Calculations on AlIn2MgSr (space group I-4m2) with DFT-r2SCAN yield a cell length a of 4.599 angstrom and a unit-cell edge length c of 12.42 angstrom.
With DFT-PBEsol, we obtain for the Co2HoSi2 (100) surface (space group I4/mmm) (3.8 Å film) a density of electronic states g(E) within roughly 0.2 eV on either side of the Fermi level of 1.623 states/eV per atom, a spin polarization near EF of -48.82 % and a highest spin magnetic moment among all atomic sites of 3.567 μB.
Calculations on the ZnPdY (10-10) surface (space group P-62m) (6.2 Å film) with DFT-HSE06 (remark: doubtful) yield a density of electronic states g(E) within roughly 0.2 eV on either side of the Fermi level of 0.527 states/eV per atom.
Calculations on Ni2Mo (space group I4/mmm) with MACE-MPA-0 (machine-learned potential) yield a B0 of 192 GPa.
Calculations on the (11-20) surface of Eu (space group P63/mmc) (11.4 Å film) with DFT-PBEsol yield a magnetization M of 7.60 Bohr magnetons per atom.
Calculations on PtS2Cl2 (space group C2/m) with r2SCAN+D3(BJ) (remark: doubtful) yield an electron effective mass m* of 1.00 m_0.
With DFT (LDA), we obtain for Fe incorporated on the Mn sublattice in MnI4 (space group P-1) (1 in 6) (remark: doubtful: the moment doesn't fit the electron count, so bands are partly filled on this k-mesh) a net magnetic moment of the simulation cell (spin only) of 19.25 μB and a highest spin magnetic moment among all atomic sites of 3.163 μB.
Calculations on In incorporated on the Al sublattice (4-fold site) in Al3CuPt4Sr2 (space group P-4m2) (1 in 12) with DFT (LDA) yield a density of electronic states g(E) within roughly 0.4 eV on either side of the Fermi level of 0.441 states/eV per atom.
With DFT-r2SCAN, we obtain for a (110) thin film of ZnSr2Ba (about 8 Å thick (on the ordered crystal's own axes), with La for the outermost Ba) a density of electronic states g(E) within roughly 0.2 eV on either side of the Fermi level of 1.212 states/eV per atom.
With DFT (LDA), we obtain for Bi3As5Se12 (space group Pm) an electron effective mass m* of 0.27 m_0.
With DFT-r2SCAN, we obtain for a neutral Br vacancy defect (site 4 of 4) in ferroelectric α-potassium tetrabromozincate (space group P21) (28-atom cell) a net magnetic moment of the simulation cell (spin only) of 1 μB and a highest spin magnetic moment among all atomic sites of 0.255 μB.
Calculations on a sheet of Pd2SeS3 (space group Pc) (3 layers) with EV93 yield a computed energy gap of 0.30 eV.
With DFT-r2SCAN, we obtain for a neutral Nb vacancy defect (site 4 of 6) in RhWNb14 (space group Cmmm) (32-atom cell) a density of electronic states g(E) within roughly 0.4 eV on either side of the Fermi level of 1.095 states/eV per atom.
With HISS+SOC, we obtain for the Zn3SSe2 (100) surface (space group I-4m2) (7.8 Å film) a computed energy gap of 3.43 eV.
Calculations on the FrAsH (010) surface (space group C2/m) (8.6 Å film) with DFT-PBEsol yield a surface energy σ of 0.38 J/m^2.
With DFT-r2SCAN, we obtain for IrRuLaP2 (space group P4/nmm) an E_form of -1.16 eV atom⁻¹.